Computed values

1. CGaLu3 (space group Pm-3m): PBEsol theoretical bandgap energy 0.00 eV